We ran DFT (PBE) on PtPdSc₂Sb₂ in P-4m2, No. 115 (remark: doubtful: it includes the strain energy of another functional's geometry) and found that its energy of mixing ΔE_mix (reference states: ScPdSb and ScPtSb, both in space group F-43m) is 1.252 meV/atom.